DFT results

Q: What does HSE06 band edges on the r²SCAN+rVV10 line-up give for a short-circuited TiN(111)/Hf0.5Zr0.5O2(001)/TiN(111) capacitor with a polar Pca2_1 film and N-terminated electrodes (film: 8 cation layers of ordered alloy, electrodes: rock-salt TiN strained to film, model: abrupt and single-domain, P reference: cubic fluorite, top interface: 1/2 O added per outermost cation, P direction: toward top) (remark: this method missed its lab check; an electrode reconstructed)?
A: The electron barrier (interface that the polarization points away from) is 2.69 eV, the electron barrier (interface that the polarization points toward) is 3.10 eV, the hole barrier (interface that the polarization points away from) is 3.07 eV and the hole barrier (interface that the polarization points toward) is 2.66 eV.